At the GGA-PBEsol level, Al4 Co3 (I4/mmm) (ε_biax = -0.75% in the (001) plane) shows a density of electronic states g(E) within roughly 0.2 eV on either side of the Fermi level of 0.662 states/eV per atom, a spin polarization P close to the Fermi level of -34.20 %, a maximum atom-resolved spin moment of 0.945 μ_B, a MAE per atom (> 0 for easy axis) of -0.061 meV per atom, a magneto-crystalline anisotropy energy (MAE) per volume (positive values favour an easy axis) of -0.792 MJ/m³ and an orbital magnetic moment of the most magnetic element of 0.037 μ_B.
At the TM level, Sr2Pd3CuBi4 (P-4m2) (-0.8% uniaxial strain along [100]) shows a density of electronic states g(E) within roughly 0.2 eV on either side of the Fermi level of 0.458 states/eV per atom.
At the GGA-PBEsol level, Ag2 B1 Pd6 (Fm-3m) shows a density of electronic states g(E) within roughly 0.2 eV on either side of the Fermi level of 0.500 states/eV per atom.
At the GGA-PBEsol level, Ag1 Al1 Mg3 Pt1 Y3 (P-6) (remark: doubtful) shows a density of electronic states g(E) within roughly 0.2 eV on either side of the Fermi level of 0.783 states/eV per atom.